Calculated properties

Compound & Space group & System & Functional & Remark & Result \\
\hline
intermetallic V2MoRu & Fm-3m & - & r2SCAN & doubtful & mean magnitude of the group velocity on the Fermi surface 2.795 10⁵ m/s \\
vanadium niobium carbide (V2NbC2) & C2/c & - & TM & doubtful: it includes the strain energy of another functional's geometry & heat of formation -0.57 eV per atom \\
RbCdAsBr3Cl3 & P1 & - & HSE06 & - & heat of formation -1.10 eV per atom \\
strontium gallate (SrGa2O4) & Pnma & - & MACE-MPA-0 (machine-learned potential) & - & heat of formation -2.25 eV per atom \\
iron iridium rhodium germanide (FeIrRhGe) & F-43m & - & PBEsol & - & net magnetic moment μ 0.88 Bohr magnetons per atom \\
lutetium oxide (LuO2) & C2/m & - & CAM-B3LYP & - & calculated E_g^dir 9.309 eV \\
hafnium(IV) sulfide (HfS2) & R-3m & -1% uniaxial strain parallel to [0001] & SevenNet-l3i5+D3(BJ) (machine-learned potential) & - & cell volume per atom 21.9 Å^3/atom \\
cesium lithium molybdenum fluoride (Cs2LiMoF6) & Fm-3m & - & PBEsol+SOC & - & net magnetic moment μ 0.30 Bohr magnetons per atom \\
TiVW2 & P4/mmm & - & LDA & - & cell volume per atom 14.5 Å^3/atom \\
tin titanium oxide (SnTiO3) & P2_1/m & - & r2SCAN & doubtful & CBM effective mass 3.41 mₑ \\
VCr3Se3S3 & P1 & - & PBEsol & not the ground state & heat of formation -0.67 eV per atom \\
lanthanum yttrium antimonide (LaYSb) & P4/nmm & - & PET-MAD-S 1.6 (machine-learned potential) & - & cell volume per atom 31.2 Å^3/atom \\